According to r2SCAN+rVV10, the reaction Ru(EtCp)2 → C14H17Ru* + H* (by C-H scission; Ru(EtCp)2 = bis(ethylcyclopentadienyl)ruthenium) at a full inhibitor layer of iodoethane (bound by EtI → C2H5* + I*; 2.7 per nm²), less one molecule per cell, on bare Cu(111) slab (supercell area of 1.48 nm²) (remark: an unconfirmed saddle) has a reacting C–H bond distance at the saddle point of 1.66 Å, a reacting H–Cu bond distance at the saddle point of 1.77 Å and a reacting C–Cu bond distance at the saddle point of 2.06 Å. At the r2SCAN+rVV10 level, the reaction HfCp(OMe)3 → C8H13HfO3* + H* (by C-H scission; HfCp(OMe)3 = (cyclopentadienyl)trimethoxohafnium) at a full inhibitor layer of aniline (bound by aniline → C6H6N* + ½ H2; 2.0 per nm²), less one molecule per cell, on bare W(110) slab (supercell area of 1.48 nm²) shows a reacting C–H bond distance at the saddle point of 1.49 Å, a reacting H–W bond distance at the saddle point of 1.79 Å and a reacting C–W bond distance at the saddle point of 2.38 Å. According to r2SCAN+rVV10, the reaction Ru(EtCp)2 → C14H17Ru* + H* (by C-H scission; Ru(EtCp)2 = bis(ethylcyclopentadienyl)ruthenium) at a full inhibitor layer of bis(dimethylamino)dimethylsilane (bound by SiMe2(NMe2)2 → SiC6H17N2* + ½ H2; 2.0 per nm²) on bare Mo(110) slab (supercell area of 1.54 nm²) (remark: an unconfirmed saddle; the inhibitors move aside, over an unknown barrier) has a reacting C–H bond distance at the saddle point of 1.40 Å, a reacting H–Mo bond distance at the saddle point of 1.84 Å and a reacting C–Mo bond distance at the saddle point of 2.50 Å. According to r2SCAN+rVV10, the reaction Ru(EtCp)2 → C14H17Ru* + H* (by C-H scission; Ru(EtCp)2 = bis(ethylcyclopentadienyl)ruthenium) at a full inhibitor layer of pentanenitrile (bound by BuCN → C5H8N* + ½ H2; 2.5 per nm²) on bare Ru(0001) slab (supercell area of 1.57 nm²) (remark: an unconfirmed saddle) has a reacting C–H bond distance at the saddle point of 1.63 Å, a reacting H–Ru bond distance at the saddle point of 1.64 Å and a reacting C–Ru bond distance at the saddle point of 2.14 Å. At the r2SCAN+rVV10 level, the reaction Ru(tmm)(CO)3 → C7H5O3Ru* + H* (by C-H scission; Ru(tmm)(CO)3 = tricarbonyl(trimethylenemethane)ruthenium) at a full inhibitor layer of ethanol (bound by EtOH → C2H5O* + ½ H2; 5.4 per nm²) on bare Co(0001) slab (supercell area of 1.47 nm²) (remark: an unconfirmed saddle; the inhibitors move aside, over an unknown barrier) shows a reacting C–H bond distance at the saddle point of 1.61 Å, a reacting H–Co bond distance at the saddle point of 1.57 Å and a reacting C–Co bond distance at the saddle point of 2.02 Å. At the r2SCAN+rVV10 level, the reaction Hf(NMe2)4 → C8H23HfN4* + H* (by C-H scission; Hf(NMe2)4 = tetrakis(dimethylamido)hafnium) at a full inhibitor layer of bis(dimethylamino)dimethylsilane (bound by SiMe2(NMe2)2 → SiC6H17N2* + ½ H2; 1.2 per nm²) on bare Pt(111) slab (supercell area of 1.67 nm²) (remark: an unconfirmed saddle; other bonds change too) shows a reacting C–H bond distance at the saddle point of 1.54 Å, a reacting H–Pt bond distance at the saddle point of 1.64 Å and a reacting C–Pt bond distance at the saddle point of 2.91 Å. At the r2SCAN+rVV10 level, the reaction Ru(EtCp)2 → C14H17Ru* + H* (by C-H scission, on the surface's metal atoms; Ru(EtCp)2 = bis(ethylcyclopentadienyl)ruthenium) at a full inhibitor layer of butanal (bound by butanal → C4H7O* + ½ H2; 5.6 per nm²), less one molecule per cell, on clean TiN(100) (supercell area of 1.78 nm²) (remark: an unconfirmed saddle) shows a reacting C–H bond distance at the saddle point of 1.81 Å, a reacting H–Ti bond distance at the saddle point of 2.06 Å and a reacting C–Ti bond distance at the saddle point of 2.26 Å.